Computed values

r2SCAN predicts that hydrogen interstitial defect in amorphous In-Ga-Zn oxide of metal composition In:Ga:Zn = 2:1:1 (171-atom sample no. 7, Fermi level at the conduction band minimum, against ½H2) (remark: a learned potential made the glass; not checked against measurements) has a ΔEf of the most stable configuration among the sites, q = +1 of -1.37 eV and a formation energy at the most stable site in charge state -1 (hydride only at charge -1) of 0.65 eV.
HSE06 on r²SCAN+rVV10 geometries gives wz-Al0.67Sc0.33N with a cation-site B concentration of 16.7% ((0001) film at +1% biaxial strain, one quasi-random Al24Sc16B8N48 cell, uniform polarization reversal through the layered hexagonal structure) a calculated band gap (at the transition state) of 2.55 eV.
RPBE//PBE0-D3(BJ) predicts that the gas-phase reaction MeCpH → cyclo[C(CH2)CH2CHCHCH] + H (MeCpH: 1-methylcyclopentadiene) (remark: not checked against measurements) has a molar reaction enthalpy at 298 K of 310.3 kJ/mol.
RPBE//rev-vdW-DF2 gives the reaction CH3C(O)CC(CH3)O* → CH3C(O)CC(CH2)O* + H* on Mo(110) a forward activation barrier from the adsorbed reactant of 0.84 eV.
r²SCAN+rVV10//rev-vdW-DF2 gives Cl-precovered Rh(111) (7.0 Cl per nm²) with adsorbed H2 (1.01 nm² cell) (remark: the same calculation in rev-vdW-DF2 missed its lab check on clean surfaces; it may split as it lands; the slab's lower magnetic state isn't used; it binds differently on the clean surface) an adsorption energy difference from the bare surface (positive if weaker) of 0.65 eV.
r²SCAN on r²SCAN+rVV10 geometries predicts that a surface In atom (bonded to 4 O, and to N of the adsorbate; 1.1 Å below the adsorbate-free surface's top heavy atom) beside intact adsorbed Zr(NMe2)4 on clean amorphous InGaZnO4 surface (coverage 0.86 per nm²) (remark: one small patch, and a learned potential made the glass; partly dissociated, with a bond stretched by over 18%) has a Bader effective charge of indium in the ground state of 1.82 e and a Bader charge on In in the core-hole state, including the charge of the hole of 2.23 e.
optB86b-vdW on r²SCAN geometries predicts that Na migration by the vacancy mechanism in TaSi2 (space group P6222) (on Si's site, paired with a vacancy of Si, rich limits set by the pure elements or spontaneous vacancies, ignoring other compounds) (remark: the same calculation in r2SCAN missed its lab check; diffusion in real samples may be far faster) has a Q with thermal equilibrium vacancies (Ta-rich limit) of 2.12 eV and a Q with thermal equilibrium vacancies (Si-rich limit) of 2.80 eV.
PBEsol gives P impurity at the (10-13) symmetric tilt boundary with [1-210] tilt axis in hexagonal close-packed Ru (one solute atom per 0.67 nm²) (remark: only its sign in r2SCAN was checked against measurements) a Rice-Wang embrittlement energy per solute atom, signed negative for embrittlers and positive for cohesion enhancers, solute at its lowest-energy site on either fracture surface of -2.00 eV.